Computed values

- clean Si(001)-2×1, calculated in a cell of four dimers, reaction SiH2Cl2(g) → SiH2Cl* + Cl* (dissociative adsorption; the two halves go to facing atoms of two dimer rows) at whichever two nearby dimer atoms give the lowest path (bare Si and bare Si), 1.18 nm² cell: r2SCAN+rVV10 (remark: a state with two lone dangling bonds may have a lower, spin-polarized form; its electronic state is in doubt) ZPE correction to the reaction energy, separated reactants → product 0.03 eV
- Ge(100)-(2×1) slab with one OH at the same end of every dimer in a row and one H at the opposite end, surface O atom (bonded to Ge, and to Hf of the adsorbate; level with the adsorbate-free surface's top heavy atom) beside the adsorbed product of the step O-H* + Hf(NEtMe)4 → O-Hf(NEtMe)3* + HNEtMe, coverage 0.78 per nm²: HSE06 ΔSCF on r2SCAN+rVV10 geometries (remark: its lab check passed, but had no case like this; the product may have lower forms) O 1s core-electron binding energy (CEBE) from the adsorbate-free substrate's vacuum level on a scale anchored to one measured line 534.72 eV
- bare Mo(110), (ethylcyclopentadienyl)(pyrrolyl)ruthenium adsorbed, 1.12 nm² cell: RPBE//r2SCAN+rVV10 (remark: not checked against measurements; the adsorbed molecule has a nearly broken bond) ΔE_ads for the molecularly adsorbed state (negative = stable) -1.60 eV
- MnP-type NiSi (Pnma), diffusion of nickel-site silver via nickel vacancies, path: the lowest for long-range travel: PBEsol (remark: not checked against measurements) migration energy 2.62 eV
- SiO2/Si(001) system with nitrogen incorporation, Si atom (bonded to 4 Si at 2.35 to 2.36 Å; 8.7 Å into the Si from the interface) in a stack: PBEsol ΔSCF on HSE06 geometries (remark: atoms' shifts narrowly missed their lab check; one small model of the interface; the frozen core made Si's shifts 12% too large in test molecules) Si 2p XPS peak shift towards higher binding energy from the average position inside the elemental silicon 0.00 eV, initial-state Si 2p CLS (vs. Si interior average) 0.00 eV, electronic relaxation contribution to the Si 2p BE shift from the average over interior atoms of the silicon layer 0.00 eV
- Pt3Ge (I4/mcm), r2SCAN structure: HSE06 (remark: the lattice has imaginary phonons at 295 K in one or more functionals) ⟨vF⟩ 4.95 ×10⁵ m/s
- β-Si3N4 (P63/m), Sb on Si's site, charge -1, Sb relaxed off the site, like an interstitial beside a vacancy, no free-carrier scattering, 1e20 defects/cm³, averaged over directions: PBEsol (partly with r2SCAN force constants) + T-matrix and Boltzmann transport (remark: the same calculation in r2SCAN missed its lab check on dopants that give free carriers; the defect's scattering is probably a little low; this method makes the pure crystal's conductivity far too high) lattice thermal conductivity at 300 K with defect scattering from force-constant changes only 77.8 W m⁻¹ K⁻¹
- InGaZnO4 (P2/m), Si_Ga-V_Zn pair, Ga and Zn ordered in rows, charge 0, spin 1/2, about C1 symmetry: PBEsol on HSE06 geometries (remark: this charge is never the stable one) net spin magnetization summed over all Ga sites -0.01 electrons, net spin magnetization summed over all In sites 0.00 electrons, net spin magnetization summed over all O sites 0.98 electrons, net spin magnetization summed over all Si sites 0.00 electrons, net spin magnetization summed over all Zn sites 0.03 electrons